Within r²SCAN, recoil-free γ-ray resonance absorption by iridium-193 in ScNiIr (#74) is found to have a quadrupole splitting ΔEQ of Ir of -4.12 mm/s, a main component Vzz of the EFG tensor at Ir of -26.4 ×10²¹ V/m² and a ηQ(Ir) of 0.26.
Within r²SCAN, Ca₂Ag₃Au₄ (#69) is found to have a main component Vzz of the EFG tensor at Au of -19.2 ×10²¹ V/m² and a ηQ(Au) of 0.08.
The 193Ir Mössbauer spectrum of Ca2Ir2Si2B (C2/m) was studied in r²SCAN, where its quadrupole splitting ΔEQ of Ir equals 1.11 mm/s, its main component Vzz of the EFG tensor at Ir equals 6.30 ×10²¹ V/m² and its ηQ(Ir) equals 0.95.
TiNi₂Ir (#123) was studied in r2SCAN + SOC, where its local orbital moment on Ni for spin quantisation along the c axis equals 0.029 μB, its local orbital moment on Ni for spin quantisation along the a axis equals 0.016 μB and its local orbital moment on Ir for spin quantisation along the a axis equals 0.028 μB.
Within r2SCAN+rVV10 with HSE06 band edges, a PbSe(100)/SnO₂(100) stack (remark: this method missed its lab check) is found to have a CBO (PbSe − SnO₂) of 0.91 eV.
Pt₄GaSi (#123) was studied in r²SCAN, where its main component Vzz of the EFG tensor at Si equals -0.16 ×10²¹ V/m².
FeSn (#51) was studied in r2SCAN + SOC, where its anisotropy constant K equals 0.58 MJ/m³, its magnetic anisotropy energy (MAE) equals 0.13 meV per magnetic atom, its μ₀H_K equals 1.8 T, its magnetic hardness parameter κ equals 1.06 and its BH_max limit equals 128 kJ/m³.
Within r2SCAN with HSE06 band edges, interstitial tin (Snᵢ) in SrSnO₃ (#63) (in the growth limit that most favours this defect) (remark: further charges may be stable) is found to have an E_form at the VBM (q = +3) of -1.93 eV and an E_form at the VBM (q = +2) of -0.49 eV.